| formula | symmetry | theory | real permittivity ε′ at 633 nm | imaginary dielectric function ε_2(633 nm) |
|---|---|---|---|---|
| Ca3CuAl3Sn2 | P-62m | DFT-r2SCAN | -1.9 | 24 |
| CuInO3 | R3m | DFT-r2SCAN | 2.7 | 4.4 |
| orthorhombic Ag6AlZn4 | Cmcm, orthorhombic | DFT-r2SCAN | -25 | 17 |
| rhombohedral Bi6FO8 | R-3, rhombohedral | DFT-r2SCAN | 3.8 | 0.58 |
| monoclinic Al11PtY | C2/m, monoclinic | DFT-r2SCAN | -27 | 29 |
| monoclinic C3Hf2Nb2 | C2/m, monoclinic | DFT-r2SCAN | 2.5 | 17 |
| Ca3PtGa3Ge2 | P-62m | DFT-r2SCAN | 6.1 | 25 |
| orthorhombic Ag5AlZn2 | Pbam, orthorhombic | DFT-r2SCAN | -14 | 14 |
| rhombohedral AgCu2GaSc4 | R-3m, rhombohedral | DFT-r2SCAN | 0.36 | 11 |
| rhombohedral MgSc4Se8Y | R3m, rhombohedral | r²SCAN+rVV10 | 6.8 | 0.17 |
| monoclinic Cu2Pt | C2/m, monoclinic | DFT-r2SCAN | -9.8 | 22 |
| orthorhombic InSr3Zn | Cmcm, orthorhombic | DFT-r2SCAN | -7.9 | 9.0 |
| cubic IrNbTaZr | F-43m, cubic | DFT-r2SCAN | -0.69 | 24 |
| tetragonal CuPdSi2Y | I-4m2, tetragonal | DFT-r2SCAN | -2.0 | 13 |
| tetragonal Ba2BiNNi | P4/mmm, tetragonal | r²SCAN+rVV10 | 6.8 | 5.3 |
| monoclinic NiPdY2 | P21/m, monoclinic | DFT-r2SCAN | -4.4 | 18 |